Computed values

At the r²SCAN level, MgCd2S2Se (I-4m2) shows a volume of 25.5 Å³/atom.